Computed values

Q: What does r2SCAN+U give for post-perovskite NaNiF3?
A: The elastic modulus c11 is 163 GPa, the elastic modulus c12 is 45.6 GPa, the elastic modulus c13 is 34.4 GPa, the elastic modulus c22 is 102 GPa, the elastic modulus c23 is 56.8 GPa and the elastic modulus c33 is 163 GPa.